1. Al2Cu4Ni [R3m, no. 160], substitutional Pd impurity at the Cu site (site 1 of 4), 6.25% Pd: SG4 density of states within about 0.4 eV of the Fermi level 0.430 states/eV per atom
2. Pd4La2Ge3Si [P-4m2, no. 115]: PBEsol density of states within about 0.4 eV of the Fermi level 0.549 states/eV per atom
3. SnAuZr4C2 [P-6m2, no. 187], neutral C self-interstitial, 32-atom cell: SOGGA density of states within about 0.4 eV of the Fermi level 0.454 states/eV per atom
4. TaHf3S2Se6 [P2/m, no. 10], neutral vacant Hf site (next to 4 S and 2 Se), 36-atom cell: vdW-DF-C09 (remark: doubtful: the cell, or its vacuum, may be too small for this result) density of states within about 0.4 eV of the Fermi level 0.189 states/eV per atom
5. Pt6Ge3Si [C2/m, no. 12], substitutional Pd impurity at the Pt site (next to 3 Ge, 5 Pt and 2 Si), 1 in 18: PBEsol density of states within about 0.4 eV of the Fermi level 0.350 states/eV per atom
6. δ-Pd2Al3 [P-3m1], Lu substituting for Pd, 1 in 12: r²SCAN density of states within about 0.4 eV of the Fermi level 0.225 states/eV per atom
7. Pt3MnY2Si4 [P-4m2, no. 115]: r²SCAN+rVV10 density of states within about 0.4 eV of the Fermi level 0.493 states/eV per atom
8. Ag9In2Bi [P4/mmm]: HSE12s density of states within about 0.4 eV of the Fermi level 0.249 states/eV per atom
9. InPdPtZr [F-43m, no. 216]: optB88-vdW density of states within about 0.4 eV of the Fermi level 0.582 states/eV per atom
10. SnAuSb [P213, no. 198]: rMS-RPBEl density of states within about 0.4 eV of the Fermi level 0.368 states/eV per atom
11. IrZr6Te2 [P31m, no. 157]: r²SCAN density of states within about 0.4 eV of the Fermi level 0.634 states/eV per atom
12. IrV3 [Fm-3m, no. 225], neutral vacant Ir site, 32-atom cell: PBEsol density of states within about 0.4 eV of the Fermi level 0.760 states/eV per atom